Simulation summary

| formula | space group | case | theory | computed maximum gap around the Fermi energy [eV] | computed gap between the highest occupied and lowest unoccupied levels [eV] |
|---|---|---|---|---|---|
| TlHfSe₂Cl | P2₁/m, no. 11 | As substituting for Se (3-fold site), 1 of 16 replaced | BLYP | 0.874 | 0.000 |